4H-SiC(000-1), with one H on each top C atom, etch step (*Si)3CH + H(g) → (*Si)2CH2 + *Si• (H• breaking the C-Si back bond, from the C side), 0.98 nm² cell
functional: r2SCAN+rVV10
remark: on the hexagonally stacked one of this polytype's two terraces
zero-point energy correction to the barrier relative to the adsorbed reactant: 0.02 eV
ZPE correction to the transition-state energy relative to the separated reactants: 0.05 eV
ZPE correction to the reactant adsorption energy: 0.02 eV
zero-point term in the energy of reaction, referenced to the separated reactants: 0.27 eV

the aqueous cleavage of the Si-N bond of Si(NH2)2(OH)-NHSiH3 (a cluster model of silicon nitride) by HF, 2 further explicit waters, etchant at 1 mol/L, associative path
functional: B3LYP-D4/C-PCM
remark: this method missed its lab check; probably overstates the barrier, as another protonated group would leave first; a deeper minimum may come first, from which it would be higher; ωB97M-V's Si-N barriers are far below those from measured etch rates
Gibbs energy change at 25 °C on going from the structure at the foot of the ωB97M-V barrier to the one at its top: 44.6 kJ mol⁻¹

a-InGaZnO4 obtained at a quenching rate of 3 K ps⁻¹, O atom (bonded to 2 In and 2 Zn; 2.79 Å from the defect) at an O vacancy holding two H (charge 0; as two H on metals; the missing O was bonded to 2 In and 2 Zn; nearest metals In at 2.0 Å, Zn at 2.0 Å, Zn at 2.2 Å, In at 2.7 Å and Ga at 3.3 Å)
functional: LAK on r2SCAN geometries
remark: such values missed their lab check; a learned potential made the glass
C_Q(¹⁷O): 2.37 MHz

oxygen vacancy in amorphous gallium–zinc oxide (Ga:Zn atomic ratio 2:1), O site adjacent to 3 × Ga, average of 9 such sites
functional: DFT-HSE06
remark: a learned potential made the glass; not checked against measurements; the RPA puts such levels lower in energy
Ec − E(+2/0), both charge states taken after any downhill hop: 0.28 eV